According to r2SCAN+rVV10, melt-quenched amorphous AlHfO$_x$N$_y$ (Al:Hf = 53:47, O:N = 58:42) (remark: a learned potential made the glass) has a density of 6.90 g/cm³.
According to HSE, a vacant O site in melt-quenched amorphous Al–N–O (42.9 at.% Al, 14.3 at.% N and 42.9 at.% O) (site mean, ε$_F$ = ε$_{VBM}$, chemical potential taken from the total energy of the O$_2$ molecule) (remark: this method failed its lab check in oxides; a learned potential made the glass) has a formation energy (charge +2) of 0.03 eV, a formation energy (charge +1) of 3.45 eV, a formation energy (charge 0) of 5.99 eV, a formation energy (charge -1) of 10.71 eV and a formation energy (charge -2) of 15.31 eV.